Computed values

Crystal	Case	Functional	Remark	Initial-state Zn 1s binding energy relative to the average for zinc in the defect-free film [eV]	Zn 1s binding energy shift in the initial-state approximation, relative to the same atom without the defect [eV]
melt-quenched amorphous InGaZnO4 (quench rate 270 K/ps)	Zn atom (bonded to 4 O; 2.56 Å from the defect) at interstitial H (charge -1; as H on metal; nearest metals Ga at 1.7 Å, Zn at 1.8 Å, Zn at 2.6 Å, In at 3.0 Å and Ga at 3.1 Å)	r2SCAN	not checked against measurements; a learned potential made the glass; usually not the lowest form at this charge; without the cell's charged background, about 0.2 eV higher per unit of positive charge; with the core hole its sign may differ	-0.07	-0.13
amorphous indium gallium zinc oxide with an atomic ratio of In:Ga:Zn = 5:1:6	Zn atom (bonded to 4 O; 2.76 Å from the defect) at an O vacancy (charge 0; the missing O was bonded to 1 In, 1 Ga and 2 Zn; nearest metals Ga at 1.5 Å, In at 2.0 Å, Zn at 2.1 Å, Zn at 2.8 Å and Zn at 2.9 Å)	r2SCAN	not checked against measurements; a learned potential made the glass; with the core hole its sign may differ	0.10	0.06
amorphous indium gallium zinc oxide with an atomic ratio of In:Ga:Zn = 1:3:6	Zn atom (bonded to 4 O; 3.05 Å from the defect) at an O vacancy (charge +2; the missing O was bonded to 1 In and 2 Zn; nearest metals In at 2.3 Å, Zn at 2.6 Å, Zn at 2.9 Å, Zn at 2.9 Å and Zn at 3.1 Å)	r2SCAN	not checked against measurements; a learned potential made the glass; without the cell's charged background, about 0.2 eV higher per unit of positive charge; with the core hole its sign may differ	0.16	0.22